Compound & Case & Method & Remark & Result \\
\hline
zircon (ZrSiO$_{4}$) & F at the O position neighboring N at the O position, charge -1, spin 1/2, about Cs symmetry, nucleus: F with 1 Si at 1.67 Å and 2 Zr at 2.26 to 2.57 Å, part of the defect, 2.26 Å from the atom with the most spin & PBEsol on HSE06 geometries & this charge is never the stable one; in a test radical the isotropic part was over 25% off the all-electron value & Fermi contact hyperfine constant for ¹⁹F -12.4 MHz; anisotropic ¹⁹F hyperfine constant b (A∥ = a + 2b) 12.4 MHz \\
GaN & F at the N position neighboring Li at the Ga position, charge +1, spin 1/2, about Cs symmetry, nucleus: F with 1 Li at 2.07 Å and 3 Ga at 2.13 to 2.26 Å, part of the defect, 3.42 Å from the atom with the most spin & DD-PBE0 on HSE06 geometries & - & Fermi contact hyperfine constant for ¹⁹F -3.72 MHz; anisotropic ¹⁹F hyperfine constant b (A∥ = a + 2b) 3.56 MHz; net spin within the atom's Voronoi cell 0.001 electrons \\